tetragonal CuHg2BS4 (space group I-4, no. 82) was studied in ensemble Monte Carlo (on r²SCAN's valleys corrected by HSE06), where its 600 K electron velocity roll-off from the peak field Ep to 2E_p equals 12 %, its electron peak velocity v_peak at 600 K equals 0.946 10⁷ cm/s, its field required for 90% of maximum electron velocity at 600 K equals 33 kV/cm, its Monte Carlo electron mobility along the field at 600 K equals 320 cm² V⁻¹ s⁻¹, its average carrier energy for electrons at 600 K under a 100 kV/cm applied field equals 0.478 eV and its mean electron velocity over the first 50 nm of travel (E = 100 kV/cm, T = 600 K) equals 1.68 10⁷ cm/s.
Within ensemble Monte Carlo (on r²SCAN's valleys corrected by HSE06), Rb2Li2GeO4 (space group P-1) is found to have a 600 K electron velocity roll-off from the peak field Ep to 2E_p of 25 %, an electron peak velocity v_peak at 600 K of 1.285 10⁷ cm/s, a field required for 90% of maximum electron velocity at 600 K of 710 kV/cm, a Monte Carlo electron mobility along the field at 600 K of 18 cm² V⁻¹ s⁻¹, a field strength at which the electron velocity peaks at 600 K of 960 kV/cm and an average carrier energy for electrons at 600 K under a 100 kV/cm applied field of 0.083 eV.